Relaxed structures from a DFT study of the aqueous equilibrium [Ce(H2O)8]³⁺ + SO3²⁻ ⇌ [Ce(SO3)(H2O)7]⁺ + H2O; ligand, in any protonation state: sulfite

They can include metastable forms and fragments. Learned potentials proposed many of the starting structures.

A dissolved species (1 Ce, 12 H, 9 O and 1 S atoms, charge +1, doublet), relaxed in B3LYP-D4 in a continuum of water:
23
pbc="F F F"
Ce 0.024 -0.023 0.059
O -1.693 0.442 1.741
S -0.808 0.801 2.986
O 0.583 0.917 2.28
O -0.74 -0.475 3.81
O 2.563 -0.282 0.247
O -2.167 0.482 -1.236
O 0.867 0.275 -2.405
O 0.301 2.509 -0.413
O 0.007 -2.053 1.708
O -0.401 -2.238 -1.224
H 0.823 1.17 -2.775
H 0.866 -2.489 1.819
H -2.705 1.206 -0.878
H 2.959 0.082 1.055
H -0.299 2.893 -1.072
H -0.98 -2.878 -0.78
H -0.736 -2.174 -2.133
H -2.068 0.681 -2.181
H -0.214 -1.656 2.592
H 0.216 3.073 0.372
H 0.488 -0.303 -3.086
H 3.114 0.041 -0.484

A dissolved species with 12 outer waters (1 Ce, 38 H, 22 O and 1 S atoms, charge +1, doublet), relaxed in B3LYP-D4 in a continuum of water:
62
pbc="F F F"
Ce 1.529 0.114 0.551
O 1.98 -0.605 2.875
S 0.706 -1.409 3.257
O 0.049 -1.507 1.824
O 1.152 -2.812 3.596
O -0.046 -0.965 -1.27
O -2.118 -0.688 0.472
O 0.223 1.766 2.063
O 2.945 -1.892 0.068
O 0.294 2.01 -0.812
O 3.5 1.544 1.32
O 2.926 0.712 -1.584
H 3.411 1.983 2.179
H 3.257 1.629 -1.465
H 0.009 -1.94 -1.423
H -0.633 2.143 -0.498
H -2.724 0.013 0.796
H 2.737 -2.71 0.592
H -0.622 2.106 1.676
H 2.301 0.753 -2.339
H 3.709 2.252 0.662
H 0.051 1.603 3.002
H 0.269 1.785 -1.765
H -0.919 -0.812 -0.839
H 2.909 -2.172 -0.881
H -1.446 -0.869 1.172
O 3.755 3.257 -0.777
H 2.989 3.862 -0.64
H 4.509 3.811 -1.025
O -3.614 -2.866 0.035
H -3.026 -2.072 0.158
H -3.488 -3.133 -0.888
O 2.32 -4.099 1.527
H 1.891 -3.659 2.31
H 1.585 -4.531 1.064
O -0.874 -3.907 0.885
H -0.539 -3.059 1.271
H -1.825 -3.75 0.735
O 0.134 -3.684 -1.602
H -0.222 -3.866 -0.688
H -0.507 -4.066 -2.219
O 2.616 -2.817 -2.485
H 2.423 -2.09 -3.097
H 1.735 -3.19 -2.251
O -5.688 -0.929 0.05
H -6.001 -0.801 -0.859
H -5.049 -1.677 -0.003
O -1.885 2.655 0.601
H -2.785 2.277 0.677
H -1.943 3.629 0.474
O -4.174 1.12 1.07
H -4.783 0.444 0.675
H -4.436 1.188 2.001
O 0.682 0.723 -3.236
H 0.301 -0.023 -2.711
H 0.337 0.644 -4.137
O 1.313 4.437 -0.125
H 0.958 3.547 -0.381
H 1.446 4.378 0.834
O -1.401 5.335 0.176
H -0.452 5.158 -0.006
H -1.746 5.722 -0.643

A dissolved species with 12 outer waters (1 Ce, 38 H, 22 O and 1 S atoms, charge +1, doublet), relaxed in B3LYP-D4 in a continuum of water:
62
pbc="F F F"
Ce 0.035 0.648 -0.324
O -0.16 -0.557 1.872
S -0.374 -2.079 2.233
O -1.496 -2.518 1.29
O 0.918 -2.739 1.725
O -0.59 -1.053 -2.21
O -2.452 -0.255 0.038
O -1.071 2.676 0.834
O 1.949 -0.971 -0.11
O -1.224 2.037 -2.143
O 1.985 1.925 0.835
O 1.635 1.249 -2.255
H 2.129 1.494 1.719
H 2.553 1.412 -1.929
H -0.786 -1.968 -1.869
H -1.992 1.497 -2.444
H -3.018 0.212 0.698
H 1.67 -1.66 0.539
H -1.963 2.878 0.45
H 1.706 0.525 -2.916
H 1.752 2.87 1.007
H -1.251 2.368 1.755
H -0.641 2.115 -2.913
H -1.442 -0.742 -2.581
H 2.382 -1.467 -0.849
H -2.245 -1.129 0.451
O -3.953 1.108 1.899
H -4.688 0.677 2.359
H -3.223 1.207 2.556
O -3.633 3.057 -0.03
H -3.752 2.633 -0.895
H -3.941 2.388 0.622
O -3.109 0.12 -2.545
H -3.128 -0.096 -1.581
H -4.004 -0.006 -2.892
O 2.995 -2.592 -2.024
H 2.5 -2.228 -2.788
H 2.431 -3.302 -1.635
O 0.986 4.465 1.038
H 0.124 3.989 0.987
H 0.989 4.897 1.905
O 1.546 -1.042 -3.846
H 1.373 -1.098 -4.797
H 0.669 -1.13 -3.395
O -1.572 1.35 3.177
H -1.048 0.585 2.822
H -1.242 1.526 4.07
O 1.404 -4.368 -0.556
H 1.315 -3.867 0.284
H 0.512 -4.251 -0.949
O 4.017 1.688 -0.97
H 4.443 2.544 -1.128
H 3.41 1.836 -0.204
O -1.14 -3.469 -1.182
H -1.299 -3.174 -0.242
H -1.958 -3.897 -1.476
O 2.045 0.538 3.159
H 1.2 0.164 2.819
H 2.637 -0.247 3.162
O 3.272 -1.985 2.972
H 2.433 -2.338 2.588
H 3.379 -2.451 3.815

A dissolved species with 12 outer waters (1 Ce, 40 H, 23 O and 1 S atoms, charge +1, doublet), relaxed in B3LYP-D4 in a continuum of water:
65
pbc="F F F"
Ce 0.234 0.207 0.333
O 0.487 -0.814 -1.965
S 1.665 -1.486 -2.775
O 2.79 -0.443 -2.725
O 2.126 -2.636 -1.875
O 1.62 -1.966 0.645
O 2.661 0.7 -0.287
O -2.096 0.426 -0.878
O -1.477 -1.612 1.274
O 1.308 2.234 1.868
O 0.692 -0.459 2.964
O -1.375 1.707 1.845
O 0.346 2.316 -1.17
H 1.091 -2.713 1.007
H 1.887 -2.264 -0.27
H 3.251 0.238 0.352
H 2.839 0.286 -1.172
H -2.694 -0.352 -0.784
H -1.95 0.532 -1.847
H -1.06 -2.5 1.384
H -1.758 -1.315 2.167
H 1.558 3.023 1.327
H 0.427 2.442 2.233
H 0.884 -1.409 2.99
H 1.496 -0.025 3.337
H -2.093 2.156 1.349
H -1.803 1.149 2.529
H 0.947 2.199 -1.956
H -0.474 2.711 -1.554
O -3.204 2.712 -0.031
H -2.955 1.812 -0.366
H -4.161 2.687 0.115
O 1.811 4.247 0.105
H 1.292 5.047 0.277
H 1.231 3.674 -0.454
O -0.144 -3.977 1.233
H -0.089 -4.312 0.294
H -0.112 -4.748 1.818
O -1.261 0.696 -3.482
H -1.702 0.092 -4.098
H -0.531 0.168 -3.073
O -1.649 -2.651 -2.421
H -0.993 -1.945 -2.228
H -2.398 -2.464 -1.819
O -1.848 3.346 -2.466
H -1.885 2.502 -2.955
H -2.5 3.253 -1.741
O 0.108 -4.528 -1.386
H -0.637 -3.996 -1.756
H 0.889 -3.959 -1.58
O 2.934 0.966 3.579
H 3.137 1.385 4.428
H 2.458 1.639 3.03
O 2.012 2.085 -3.291
H 2.311 1.144 -3.193
H 1.506 2.105 -4.117
O -1.917 -0.291 3.665
H -2.281 -0.466 4.545
H -0.936 -0.327 3.743
O -3.501 -1.886 -0.461
H -2.902 -1.921 0.326
H -4.41 -1.96 -0.135
O 3.949 -0.827 1.656
H 3.703 -0.266 2.42
H 3.149 -1.369 1.472

A dissolved species with 12 outer waters (1 Ce, 40 H, 23 O and 1 S atoms, charge +1, doublet), relaxed in B3LYP-D4 in a continuum of water:
65
pbc="F F F"
Ce -0.441 0.638 -0.121
O -0.295 -0.656 -2.293
S 0.954 -1.007 -3.178
O 1.739 0.312 -3.222
O 1.786 -1.942 -2.287
O 0.822 -1.578 0.249
O 2.209 0.784 -0.564
O -2.539 1.048 -1.744
O -2.334 -1.124 0.383
O 0.266 2.897 1.028
O -0.086 0.042 2.393
O -2.401 1.917 1.038
O 0.309 2.317 -1.988
H 0.276 -2.38 0.385
H 1.265 -1.738 -0.62
H 2.789 0.096 -0.158
H 2.255 0.636 -1.542
H -3.385 0.81 -1.301
H -2.395 0.39 -2.444
H -2.296 -1.78 -0.356
H -2.123 -1.631 1.204
H 1.228 3.089 0.908
H -0.215 3.633 0.568
H 0.89 0.01 2.583
H -0.431 0.779 2.944
H -3.287 1.517 0.951
H -2.249 2.106 1.984
H 0.731 1.739 -2.664
H -0.428 2.8 -2.415
O -2.087 3.613 -2.491
H -2.571 3.959 -3.255
H -2.456 2.718 -2.298
O 2.951 3.143 0.537
H 3.134 3.821 -0.13
H 2.81 2.306 0.026
O -0.518 -4.055 0.328
H -1.134 -3.758 -0.373
H 0.268 -4.361 -0.177
O -1.904 -2.732 -1.749
H -2.602 -2.85 -2.409
H -1.315 -1.998 -2.08
O -0.993 2.455 3.389
H -0.854 2.992 4.181
H -0.406 2.821 2.683
O 3.695 -3.673 0.499
H 3.002 -3.994 -0.128
H 3.453 -4.053 1.357
O 2.57 0.049 2.888
H 3.084 -0.355 2.146
H 2.821 -0.455 3.676
O -1.384 -2.43 2.612
H -0.922 -3.075 2.043
H -0.798 -1.641 2.65
O 1.726 -4.419 -1.282
H 1.894 -5.133 -1.914
H 1.682 -3.579 -1.812
O -1.092 4.886 -0.253
H -1.527 4.495 -1.047
H -1.819 5.206 0.301
O -4.509 0.391 0.055
H -3.905 -0.36 0.278
H -5.415 0.051 0.086
O 3.882 -0.973 0.706
H 3.803 -1.96 0.611
H 4.827 -0.773 0.628

A dissolved species with 12 outer waters (24 H, 15 O and 1 S atoms, charge -2, singlet), relaxed in B3LYP-D4 in a continuum of water:
40
pbc="F F F"
O 0.032 -1.901 0.056
S -0.426 -0.832 -0.964
O 0.592 0.321 -0.81
O -1.751 -0.29 -0.423
O -2.551 3.352 -2.254
H -1.77 3.214 -1.654
H -3.181 3.87 -1.731
O 3.181 -0.187 -1.49
H 3.69 0.568 -1.16
H 2.235 0.043 -1.302
O -1.693 -0.757 -4.134
H -1.089 -1.074 -3.439
H -2.335 -0.199 -3.632
O 2.738 -2.214 0.422
H 3.086 -1.551 -0.214
H 1.76 -2.158 0.277
O -3.345 0.684 -2.413
H -2.823 0.328 -1.65
H -3.126 1.645 -2.414
O -1.986 0.452 2.187
H -1.361 -0.192 2.59
H -1.934 0.215 1.225
O -0.367 2.896 -0.717
H -0.49 2.977 0.256
H -0.055 1.964 -0.827
O 1.837 1.336 1.446
H 1.384 0.897 0.687
H 2.145 0.598 2.014
O 2.612 -0.977 2.828
H 3.377 -1.122 3.404
H 2.789 -1.483 1.991
O -0.446 2.748 2.1
H -1.068 1.984 2.184
H 0.428 2.301 2.004
O -0.528 -4.478 -0.595
H 0.275 -4.804 -1.026
H -0.324 -3.534 -0.373
O -0.156 -1.583 2.769
H -0.122 -1.706 1.786
H 0.767 -1.352 2.997

A dissolved species (1 Ce, 14 H, 10 O and 1 S atoms, charge +1, doublet), relaxed in B3LYP-D4 in a continuum of water:
26
pbc="F F F"
Ce 0.166 -0.029 0.1
O 0.181 -1.943 1.647
S -0.122 -3.167 0.72
O 0.071 -2.491 -0.675
O -1.622 -3.402 0.85
O -0.489 1.137 2.339
O -0.451 -0.221 -2.412
O 1.403 2 -1.023
O -1.552 1.895 -0.43
O 2.327 -1.037 -1.02
O -2.317 -0.818 0.388
O 2.261 0.534 1.554
H -1.448 1.245 2.443
H -0.2 0.664 3.135
H -0.624 -1.162 -2.579
H -1.268 0.239 -2.664
H 0.948 2.392 -1.785
H 1.6 2.746 -0.435
H -1.22 2.788 -0.246
H -2.386 1.829 0.062
H 2.586 -0.662 -1.876
H 1.859 -1.873 -1.22
H -2.839 -0.721 -0.423
H -2.253 -1.798 0.552
H 2.298 1.426 1.933
H 3.092 0.428 1.064

A dissolved species (1 Ce, 10 H, 8 O and 1 S atoms, charge +1, doublet), relaxed in B3LYP-D4 in a continuum of water:
20
pbc="F F F"
Ce 0.061 -0.079 -0.269
O 1.354 -1.956 0.523
S 0.216 -3.002 0.821
O -0.985 -2.248 0.15
O -0.034 -2.91 2.313
O -0.533 -0.208 2.262
O -0.693 -0.692 -2.635
O 2.178 0.423 -1.635
O -2.258 0.994 -0.232
O 1.087 1.985 0.898
H -0.381 -1.158 2.507
H 0.048 0.31 2.84
H -0.648 -0.024 -3.339
H -1.564 -1.11 -2.726
H 3.021 0.262 -1.18
H 2.264 1.306 -2.03
H -2.58 1.339 0.617
H -2.487 1.668 -0.892
H 0.614 2.351 1.662
H 1.318 2.75 0.346

A dissolved species (1 Ce, 8 H, 7 O and 1 S atoms, charge +1, doublet), relaxed in B3LYP-D4 in a continuum of water:
17
pbc="F F F"
Ce 0.203 -0.015 0.07
O 1.374 2.081 0.227
S 2.866 1.592 0.085
O 2.567 0.035 0.004
O 3.533 1.832 1.402
O 0.006 -0.194 -2.449
O -1.752 1.625 0.121
O -0.481 -0.657 2.451
O -0.462 -2.486 -0.225
H -2.573 1.39 -0.341
H -1.235 -2.821 0.258
H -0.863 -0.398 -2.833
H -1.423 -0.833 2.605
H -0.547 -2.837 -1.127
H -0.009 -1.399 2.863
H 0.356 0.543 -2.976
H -1.562 2.542 -0.136

A dissolved species (1 Ce, 14 H, 10 O and 1 S atoms, charge +1, doublet), relaxed in B3LYP-D4 in a continuum of water:
26
pbc="F F F"
Ce 0.402 0.013 0.738
O -2.401 -0.135 -2.436
S -1.43 0.991 -2.508
O -0.951 1.333 -1.132
O 0.035 0.193 -3.033
O 2.175 0 2.018
O 0.598 2.598 1.122
O 0.822 -1.782 -1.132
O -1.954 -1.182 0.116
O -1.504 0.678 2.373
O 2.076 0.918 -1.111
O 0.091 -2.248 2.02
H -0.039 -0.036 -3.978
H 2.96 0.002 2.576
H 0.619 2.894 2.045
H -0.116 3.107 0.705
H 0.583 -1.292 -1.948
H 1.762 -2 -1.236
H -1.969 -2.151 0.134
H -2.211 -0.934 -0.801
H -2.321 0.291 2.016
H -1.679 1.629 2.448
H 1.58 0.831 -1.948
H 2.248 1.867 -1.012
H 0.909 -2.58 2.421
H -0.284 -3.004 1.542

A dissolved species (1 Ce, 12 H, 9 O and 1 S atoms, charge +1, doublet), relaxed in B3LYP-D4 in a continuum of water:
23
pbc="F F F"
Ce 0.207 -0.08 0.858
O -1.837 -1.2 -0.169
S -2.569 -1.245 -1.48
O -1.603 -1.133 -2.609
O -3.232 0.347 -1.393
O 2.773 -0.459 1.012
O -0.373 -0.14 2.959
O 1.409 2.198 1.289
O 0.722 -2.617 0.634
O 0.735 0.049 -1.728
O -1.395 1.813 0.094
H 3.182 -0.986 0.307
H -0.652 -0.174 3.881
H 1.649 -2.89 0.541
H 0.825 2.878 1.663
H -0.97 2.53 -0.401
H -0.035 -0.37 -2.185
H 3.3 0.355 1.063
H 1.51 -0.468 -1.996
H -3.61 0.588 -2.26
H 0.249 -3.06 -0.088
H 1.808 2.612 0.507
H -2.093 1.454 -0.499

A dissolved species (1 Ce, 16 H, 11 O and 1 S atoms, charge +1, doublet), relaxed in B3LYP-D4 in a continuum of water:
29
pbc="F F F"
Ce 0.125 -0.441 0.637
O -0.217 2.455 -2.079
S 1.159 1.9 -2.282
O 1.564 1.139 -1.059
O 0.864 0.536 -3.292
O 0.526 -2.134 2.061
O 2.725 -0.952 0.252
O -1.848 0.441 -0.971
O 1.534 0.983 2.337
O -1.643 0.132 2.495
O -0.404 2.331 0.869
O -1.838 -2.205 0.321
O 0.384 -1.707 -1.652
H -2.73 -1.825 0.291
H 2.884 -1.827 -0.134
H 0.494 -1.023 -2.348
H -1.281 2.534 1.229
H -2.114 -0.22 -1.629
H 1.246 1.875 2.071
H -1.975 -0.654 2.958
H 1.394 -2.201 2.485
H -1.858 -2.838 1.056
H 2.861 -0.32 -0.476
H 2.491 0.96 2.185
H -0.431 2.639 -0.057
H -2.437 0.598 2.188
H -1.439 1.17 -1.487
H -0.448 -2.16 -1.859
H 0.411 0.816 -4.109

A dissolved species (1 Ce, 12 H, 9 O and 1 S atoms, charge +1, doublet), relaxed in B3LYP-D4 in a continuum of water:
23
pbc="F F F"
Ce 0.16 -0.156 0.094
O -0.023 -1.223 2.291
S 1.451 -1.067 2.811
O 2.088 -0.441 1.51
O 2.017 -2.452 2.941
O -0.391 1.941 1.511
O 1.706 1.794 -0.691
O -2.42 -0.27 0.549
O -0.485 -2.59 -0.528
O 1.646 -0.988 -1.861
O -1.066 0.881 -1.97
H -0.27 2.797 1.07
H -1.281 1.969 1.895
H 2.313 2.129 -0.011
H 1.248 2.578 -1.032
H -2.912 0.543 0.351
H -2.614 -0.46 1.481
H -0.95 -3.058 0.184
H -1.039 -2.706 -1.316
H 1.951 -0.315 -2.49
H 1.307 -1.717 -2.404
H -0.546 1.439 -2.57
H -1.89 1.371 -1.815

A dissolved species (1 Ce, 10 H, 8 O and 1 S atoms, charge +1, doublet), relaxed in B3LYP-D4 in a continuum of water:
20
pbc="F F F"
Ce 0.03 0.011 -0.151
O 2.318 0.518 -0.676
S 2.155 1.45 -1.941
O 2.764 0.713 -3.097
O 0.592 1.338 -2.102
O -1.745 -1.414 1.106
O -2.209 1.097 -0.773
O 1.236 -0.969 1.898
O 0.019 2.13 1.302
O 0.13 -2.097 -1.605
H -2.525 -1.717 0.614
H -1.426 -2.195 1.586
H -2.168 1.943 -1.247
H -2.874 1.22 -0.077
H 0.771 -0.926 2.749
H 2.124 -0.616 2.072
H 0.663 2.206 2.024
H -0.828 2.427 1.673
H 0.888 -2.164 -2.208
H 0.085 -2.953 -1.148

A dissolved species (1 Ce, 10 H, 8 O and 1 S atoms, charge +1, doublet), relaxed in B3LYP-D4 in a continuum of water:
20
pbc="F F F"
Ce 0.026 0.209 0.115
O 2.306 0.843 0.607
S 2.075 2.109 1.518
O 2.531 1.735 2.897
O 0.498 2.083 1.542
O -1.831 -1.469 -0.614
O -0.347 -1.072 2.291
O 1.421 -1.823 -0.657
O 0.263 0.935 -2.325
O -2.138 1.603 0.002
H -1.623 -2.413 -0.523
H -2.169 -1.37 -1.518
H -0.308 -2.042 2.254
H 0.238 -0.817 3.024
H 1.179 -2.252 -1.494
H 2.377 -1.666 -0.714
H -0.54 0.977 -2.869
H 0.924 0.479 -2.87
H -2.827 1.381 -0.644
H -2.055 2.57 -0.025
